Relaxed structures from a DFT study of the reaction Cu(Me-amd)* + H* → Cu* + HMe-amd* on Al-terminated θ-CuAl2(001) precovered with 16.4 H per nm²

They can include metastable forms and reference structures, such as a clean host or a free molecule. Learned potentials proposed many of the starting structures, and made any amorphous part.

A slab (Al64Cu24H24), relaxed in rev-vdW-DF2 with the first 48 atoms held:
112
Lattice="12.0884 0 0 0 12.0884 0 0 0 25" pbc="T T F"
Al 3.979 0.957 6
Al 10.023 0.957 6
Al 0.957 2.065 6
Al 7.001 2.065 6
Al 5.088 3.979 6
Al 11.132 3.979 6
Al 2.065 5.088 6
Al 8.11 5.088 6
Al 3.979 7.001 6
Al 10.023 7.001 6
Al 0.957 8.11 6
Al 7.001 8.11 6
Al 5.088 10.023 6
Al 11.132 10.023 6
Al 2.065 11.132 6
Al 8.11 11.132 6
Cu 0 0 7.218
Cu 6.044 0 7.218
Cu 3.022 3.022 7.218
Cu 9.066 3.022 7.218
Cu 0 6.044 7.218
Cu 6.044 6.044 7.218
Cu 3.022 9.066 7.218
Cu 9.066 9.066 7.218
Al 2.065 0.957 8.435
Al 8.11 0.957 8.435
Al 5.088 2.065 8.435
Al 11.132 2.065 8.435
Al 0.957 3.979 8.435
Al 7.001 3.979 8.435
Al 3.979 5.088 8.435
Al 10.023 5.088 8.435
Al 2.065 7.001 8.435
Al 8.11 7.001 8.435
Al 5.088 8.11 8.435
Al 11.132 8.11 8.435
Al 0.957 10.023 8.435
Al 7.001 10.023 8.435
Al 3.979 11.132 8.435
Al 10.023 11.132 8.435
Cu 0 0 9.653
Cu 6.044 0 9.653
Cu 3.022 3.022 9.653
Cu 9.066 3.022 9.653
Cu 0 6.044 9.653
Cu 6.044 6.044 9.653
Cu 3.022 9.066 9.653
Cu 9.066 9.066 9.653
Al 4.006 0.954 10.636
Al 5.199 3.909 10.744
Al 9.99 0.899 10.812
Al 0.851 2.144 10.75
Al 8.147 5.133 10.807
Al 2.071 5.17 10.762
Al 4.034 7.075 10.845
Al 8.072 11.093 10.842
Al 7.09 1.978 10.895
Al 11.076 4.042 10.904
Al 10.036 7.031 10.861
Al 0.939 8.071 10.866
Al 7.014 8.068 10.859
Al 5.119 10.015 10.906
Al 11.095 10.052 10.909
Al 1.805 10.862 10.914
H 2.977 12.057 11.574
Cu 9.065 9.073 12.047
Cu 3.013 3.034 12.072
Cu 9.064 3.011 12.128
Cu 6.052 6.049 12.124
Cu 12.037 6.054 12.137
Cu 3.116 9.111 12.176
Cu 0.001 12.075 12.152
Cu 6.106 12.051 12.156
Al 3.848 5.188 12.793
Al 2.118 0.961 12.901
Al 5.087 2.072 12.88
Al 11.044 2.032 13.127
Al 1.038 3.988 13.113
Al 7.075 4.004 13.127
H 2.12 8.375 13.204
Al 7.981 1.13 13.449
Al 10.118 4.909 13.403
Al 4.951 7.95 13.431
Al 10.85 7.896 13.402
H 9.031 6.241 13.524
Al 1.22 10.116 13.51
Al 7.324 10.31 13.547
Al 4.325 10.934 13.492
H 9.069 11.868 13.534
H 8.855 9.199 13.579
H 6.227 9.037 13.667
H 11.99 9.105 13.72
H 3.104 0.072 13.927
H 0.127 2.871 14.037
H 5.913 3.037 14.023
H 3.098 6.129 13.973
Al 7.455 6.431 14.105
Al 1.394 6.474 14.074
Al 10.662 11.69 14.09
H 10.6 1.269 14.641
H 1.367 4.764 14.614
H 7.47 4.756 14.654
H 10.523 4.561 14.915
H 4.592 7.574 14.944
H 10.436 7.557 14.909
H 7.694 1.536 14.968
H 1.607 10.555 14.995
H 4.704 10.579 15.005
H 7.585 10.731 15.065
H 1.194 7.316 15.404
H 7.423 7.372 15.378
H 10.737 10.736 15.352
